Simulation summary

We ran OFR2 on Nb2PtLi3 [Pmm2] and found that its average DOS within approximately ±0.2 eV of the Fermi level is 0.596 states/eV per atom. We ran HSE06 on Y3Pt2Hg3 [P-62m] and found that its average DOS within approximately ±0.2 eV of the Fermi level is 0.461 states/eV per atom. When Ag3Sn [P63/mmc] is calculated with HSE06, the average DOS within approximately ±0.2 eV of the Fermi level is 0.180 states/eV per atom. When Pb2HfNbO6 [P4/mmm] is calculated with r²SCAN (remark: doubtful), the average DOS within approximately ±0.2 eV of the Fermi level is 0.417 states/eV per atom. When CaPtFeGe2 [I-4m2] (constrained to the CaCuFeGe2 lattice) is calculated with vdW-DF-cx, the average DOS within approximately ±0.2 eV of the Fermi level is 0.449 states/eV per atom. We ran v2-sregTM on PbSnCdTe3 [Imm2] and found that its average DOS within approximately ±0.2 eV of the Fermi level is 0.123 states/eV per atom. We ran r²SCAN on Fe3Ni2 [P4/mmm] (+0.8% uniaxial strain along [100]) and found that its average DOS within approximately ±0.2 eV of the Fermi level is 0.665 states/eV per atom, its near-E_F spin polarization is -60.93 %, its maximum atom-resolved spin moment is 2.959 μ_B, its strain energy per atom is 0.618 meV per atom and its uniaxial normal stress (compression negative) is 1.884 GPa. Measurements on unstrained Fe0.6Ni0.4 (alloy, Fm-3m) find an ordered moment of 2.44 μB (polycrystal, for Fe, 298 K, disordered, neutron scattering). We ran PBEsol on Co2Au2GaSb [P-6m2] and found that its average DOS within approximately ±0.2 eV of the Fermi level is 0.773 states/eV per atom.